Computed values

When a vacant O site in BaSb2O6 (space group No. 162) is calculated with r2SCAN with HSE06 band edges, the emission width at 300 K (hole capture at charge +1) is 0.73 eV.

We ran r2SCAN+rVV10 on NaGaBr4(011) (space group No. 62) (terminated by Br over Br and Br) and found that its surface energy is 0.12 J/m2.

When Ga2SnSe4(001) (space group No. 66) (terminated by a half layer of Sn over Se, from the bulk band edges) is calculated with HSE06, the electron affinity is 3.43 eV.

When an Al-for-Mg substitution in alpha-Mg2V2O7 (4e position (0.15, 0.12, 0.46), grown under conditions most conducive to this defect) is calculated with r2SCAN with HSE06 band edges (remark: further charges may be stable), the formation energy with Fermi level at valence band top (charge +1) is -2.81 eV and the formation energy with Fermi level at valence band top (charge 0) is 0.94 eV.

When BaIn2As2(210) (space group No. 10) (terminated by In over 2 In, from the bulk band edges) is calculated with HSE06, the electron affinity is 2.90 eV.

We ran r2SCAN on HfNbCoSi2(100) (space group No. 12) (terminated by Hf over Si) and found that its tensile surface stress averaged over directions is 2.1 N/m.

When Mg diffusing interstitially in AlN (q=+2) is calculated with HSE06 (remark: this method missed its lab check), the migration barrier (within the (0 0 1) plane) is 1.84 eV.

We ran r2SCAN+U on a randomly substituted solid solution of Ni0.25Fe0.75Ta2O6 (space group No. 136) and found that its mean sizes of spin moments in atomic spheres (Fe) is 3.48 μB and its mean sizes of spin moments in atomic spheres (Ni) is 1.72 μB.

We ran r2SCAN on a neutral vacant Co site in CrCoRh6 (space group No. 123) (Co-rich chemical potentials) and found that its unrelaxed formation energy is 1.64 eV and its change of net moment is 4 μB.

When a C-for-O substitution in LaOS (space group No. 64) is calculated with HSE06 (remark: further charges may be stable), the transition level above valence band (0/-1) is 0.81 eV, the transition level below conduction band (0/-1) is 1.69 eV, the transition level above valence band (-1/-2) is 1.43 eV and the transition level below conduction band (-1/-2) is 1.07 eV.

When Sr3Nb2O8(01-15) (space group No. 166) (terminated by O over 2 O) is calculated with r2SCAN, the computed gap at face is 4.49 eV.

We ran r2SCAN+rVV10 with HSE06 band edges on a Cr-for-Sc substitution in ScPSe3S (space group No. 2) (in the growth limit that most favours this defect) and found that its formation energy with Fermi level in mid gap is 0.58 eV.

When F on O's site next to a vacancy of Zr in HfZrO4 (space group Pc) (an ordered alloy) is calculated with PBE0 (remark: the host may rearrange around F_O–v_Zr(0); F_O–v_Zr can rearrange into a lower defect), the transition level above valence band (0/-1) is 2.08 eV.

When PrCuPb(0001) (space group No. 194) (terminated by a half layer of Pr over CuPb) is calculated with r2SCAN, the outer atoms move out from slab middle (Pr) is -0.42 Å.

When the (010) surface of chalcocyanite (CuSO4) (terminated by a half layer of Cu over O) is calculated with r2SCAN, the outer atoms move out from slab middle (Cu) is -1.00 Å.

We ran r2SCAN with HSE06 band edges on Ca on the Ga site in CaGa2O4 (space group No. 33) (Wyck. 4a, frac. coords. 0.15 0.24 0.35) and found that its emission width at 300 K (electron capture at charge 0) is 0.74 eV.